[HSE06 on r²SCAN+rVV10 geometries] a free-standing (100) film of 6 cation layers cut from monoclinic (P21/c) ZrO2, at +3% biaxial strain, bare (remark: this method missed its lab check; the k-mesh can miss a band edge): ionization energy from the bulk VBM averaged over both surfaces = 8.51 eV
[r²SCAN+rVV10] unsupported (111) nanosheet comprising 5 cationic layers of orthorhombic Pca21-HfO2, polar axis along c, clean surfaces (remark: not checked against measurements; the k-mesh can miss a band edge): ionization energy at the positive polar face = 5.02 eV, ionization potential (IP) of the negative polar face = 7.25 eV, EA of the positively polarized surface = 2.20 eV, electron affinity of the negative polar surface = 4.43 eV, calculated bandgap (counting any surface states) = 2.82 eV